r2SCAN+rVV10 gives SnGeAsTe (space group P4/mmm, no. 123) a modulus of rigidity (G) of 39 GPa and a tensile modulus of 97 GPa.
DFT-r2SCAN gives BaYGaTaN3 (space group P21/m, no. 11) a cell volume per atom of 18 Å^3/atom.